First-principles data

Task: estimate the r²SCAN result for Fe7Ga3 [C2/m].
Answer: mean Bader basin volume V_Bader of Fe 11.9 Å^3 and mean Bader basin volume V_Bader of Ga 13.4 Å^3

Task: estimate the r²SCAN result for Y4Ir7Si6 [Im-3m].
Answer: mean Bader basin volume V_Bader of Y 13.1 Å^3, mean Bader basin volume V_Bader of Ir 20.8 Å^3 and mean Bader basin volume V_Bader of Si 14.0 Å^3

Q: What does r²SCAN give for HgGaAlS4 [I-4]?
A: The mean Bader basin volume V_Bader of Hg is 24.1 Å^3, the mean Bader basin volume V_Bader of Ga is 12.5 Å^3, the mean Bader basin volume V_Bader of Al is 5.2 Å^3 and the mean Bader basin volume V_Bader of S is 29.4 Å^3.

Q: What does r²SCAN give for TeO2 [Ima2]?
A: The mean Bader basin volume V_Bader of Te is 18.8 Å^3 and the mean Bader basin volume V_Bader of O is 15.9 Å^3.

Q: What does r2SCAN+rVV10 give for Sr2GeSe3 [C2/c]?
A: The mean Bader basin volume V_Bader of Sr is 19.3 Å^3, the mean Bader basin volume V_Bader of Ge is 21.0 Å^3 and the mean Bader basin volume V_Bader of Se is 36.9 Å^3.

Task: estimate the r²SCAN result for β-MoB.
Answer: mean Bader basin volume V_Bader of Mo 12.6 Å^3 and mean Bader basin volume V_Bader of B 8.1 Å^3

Q: What does r²SCAN give for Ag3Au4Ga4 [P-1]?
A: The mean Bader basin volume V_Bader of Ag is 16.9 Å^3, the mean Bader basin volume V_Bader of Au is 20.5 Å^3 and the mean Bader basin volume V_Bader of Ga is 14.4 Å^3.

Q: What does r2SCAN+rVV10 give for SnHF3 [P2_1/c]?
A: The mean Bader basin volume V_Bader of Sn is 22.9 Å^3, the mean Bader basin volume V_Bader of H is 0.9 Å^3 and the mean Bader basin volume V_Bader of F is 15.2 Å^3.